[G0W0@ωB97X-D3(BJ)//ωB97X-D3(BJ)] gaseous YBr, name: yttrium monobromide (remark: not checked against measurements): binding energy of occupied level 1 (counted from the highest, with levels of like energy grouped) = 6.4 eV, binding energy of occupied level 2 (counted from the highest, with levels of like energy grouped) = 10.8 eV, binding energy of occupied level 3 (counted from the highest, with levels of like energy grouped) = 11.5 eV, binding energy of occupied level 4 (counted from the highest, with levels of like energy grouped) = 23.2 eV, binding energy of occupied level 5 (counted from the highest, with levels of like energy grouped) = 34.2 eV
[G0W0@ωB97X-D3(BJ)//ωB97X-D3(BJ)] gaseous TaO(OH)2, name: dihydroxooxotantalum (remark: not checked against measurements): binding energy of occupied level 1 (counted from the highest, with levels of like energy grouped) = 8.2 eV, binding energy of occupied level 2 (counted from the highest, with levels of like energy grouped) = 11.7 eV, binding energy of occupied level 3 (counted from the highest, with levels of like energy grouped) = 11.8 eV, binding energy of occupied level 4 (counted from the highest, with levels of like energy grouped) = 12.5 eV, binding energy of occupied level 5 (counted from the highest, with levels of like energy grouped) = 12.8 eV, binding energy of occupied level 6 (counted from the highest, with levels of like energy grouped) = 13.1 eV
[G0W0@ωB97X-D3(BJ)//ωB97X-D3(BJ)] gaseous Ga(CF3)2, name: bis(trifluoromethyl)gallium (remark: not checked against measurements): binding energy of occupied level 1 (counted from the highest, with levels of like energy grouped) = 9.3 eV, binding energy of occupied level 2 (counted from the highest, with levels of like energy grouped) = 11.1 eV, binding energy of occupied level 3 (counted from the highest, with levels of like energy grouped) = 11.7 eV, binding energy of occupied level 4 (counted from the highest, with levels of like energy grouped) = 13.9 eV, binding energy of occupied level 5 (counted from the highest, with levels of like energy grouped) = 14.6 eV, binding energy of occupied level 6 (counted from the highest, with levels of like energy grouped) = 15.3 eV
[G0W0@ωB97X-D3(BJ)//ωB97X-D3(BJ)] gaseous Ir(Me-amd)2, name: bis(N,N'-dimethylacetamidinato)iridium (remark: not checked against measurements): binding energy of occupied level 1 (counted from the highest, with levels of like energy grouped) = 6.0 eV, binding energy of occupied level 2 (counted from the highest, with levels of like energy grouped) = 6.2 eV, binding energy of occupied level 3 (counted from the highest, with levels of like energy grouped) = 6.3 eV, binding energy of occupied level 4 (counted from the highest, with levels of like energy grouped) = 6.4 eV, binding energy of occupied level 5 (counted from the highest, with levels of like energy grouped) = 6.8 eV, binding energy of occupied level 6 (counted from the highest, with levels of like energy grouped) = 7.1 eV
[G0W0@ωB97X-D3(BJ)//ωB97X-D3(BJ)] gaseous SF2Br, name: bromodifluorosulfur (remark: not checked against measurements): binding energy of occupied level 1 (counted from the highest, with levels of like energy grouped) = 10.6 eV, binding energy of occupied level 2 (counted from the highest, with levels of like energy grouped) = 11.8 eV, binding energy of occupied level 3 (counted from the highest, with levels of like energy grouped) = 11.9 eV, binding energy of occupied level 4 (counted from the highest, with levels of like energy grouped) = 12.4 eV, binding energy of occupied level 5 (counted from the highest, with levels of like energy grouped) = 12.5 eV, binding energy of occupied level 6 (counted from the highest, with levels of like energy grouped) = 12.8 eV
[G0W0@ωB97X-D3(BJ)//ωB97X-D3(BJ)] gaseous BiMe2, name: dimethylbismuth (remark: not checked against measurements): binding energy of occupied level 1 (counted from the highest, with levels of like energy grouped) = 7.5 eV, binding energy of occupied level 2 (counted from the highest, with levels of like energy grouped) = 9.1 eV, binding energy of occupied level 3 (counted from the highest, with levels of like energy grouped) = 9.4 eV, binding energy of occupied level 4 (counted from the highest, with levels of like energy grouped) = 10.2 eV, binding energy of occupied level 5 (counted from the highest, with levels of like energy grouped) = 13.8 eV, binding energy of occupied level 6 (counted from the highest, with levels of like energy grouped) = 14.2 eV
[G0W0@ωB97X-D3(BJ)//ωB97X-D3(BJ)] gaseous Sn(tBu)(NMe2), name: (tert-butyl)(dimethylamido)tin: binding energy of occupied level 1 (counted from the highest, with levels of like energy grouped) = 7.7 eV
[G0W0@ωB97X-D3(BJ)//ωB97X-D3(BJ)] gaseous GaH2, name: gallium dihydride (remark: not checked against measurements): binding energy of occupied level 1 (counted from the highest, with levels of like energy grouped) = 8.0 eV, binding energy of occupied level 2 (counted from the highest, with levels of like energy grouped) = 11.0 eV, binding energy of occupied level 3 (counted from the highest, with levels of like energy grouped) = 11.6 eV, binding energy of occupied level 4 (counted from the highest, with levels of like energy grouped) = 14.6 eV, binding energy of occupied level 5 (counted from the highest, with levels of like energy grouped) = 15.4 eV, binding energy of occupied level 6 (counted from the highest, with levels of like energy grouped) = 26.7 eV
[G0W0@ωB97X-D3(BJ)//ωB97X-D3(BJ)] gaseous AlF2(NH2), name: amidodifluoroaluminium: binding energy of occupied level 1 (counted from the highest, with levels of like energy grouped) = 10.9 eV
[G0W0@ωB97X-D3(BJ)//ωB97X-D3(BJ)] gaseous RhI, name: rhodium monoiodide (remark: not checked against measurements): binding energy of occupied level 1 (counted from the highest, with levels of like energy grouped) = 8.4 eV, binding energy of occupied level 2 (counted from the highest, with levels of like energy grouped) = 8.6 eV, binding energy of occupied level 3 (counted from the highest, with levels of like energy grouped) = 9.3 eV, binding energy of occupied level 4 (counted from the highest, with levels of like energy grouped) = 9.9 eV, binding energy of occupied level 5 (counted from the highest, with levels of like energy grouped) = 10.3 eV, binding energy of occupied level 6 (counted from the highest, with levels of like energy grouped) = 10.4 eV
[G0W0@ωB97X-D3(BJ)//ωB97X-D3(BJ)] gaseous SnMe2Br2, name: dibromodimethyltin: binding energy of occupied level 1 (counted from the highest, with levels of like energy grouped) = 10.3 eV
[G0W0@ωB97X-D3(BJ)//ωB97X-D3(BJ)] gaseous Mo(C6H6)(CO)3, name: (benzene)tricarbonylmolybdenum (remark: not checked against measurements): binding energy of occupied level 1 (counted from the highest, with levels of like energy grouped) = 7.4 eV, binding energy of occupied level 2 (counted from the highest, with levels of like energy grouped) = 11.0 eV, binding energy of occupied level 3 (counted from the highest, with levels of like energy grouped) = 13.2 eV, binding energy of occupied level 4 (counted from the highest, with levels of like energy grouped) = 13.7 eV, binding energy of occupied level 5 (counted from the highest, with levels of like energy grouped) = 14.5 eV, binding energy of occupied level 6 (counted from the highest, with levels of like energy grouped) = 14.8 eV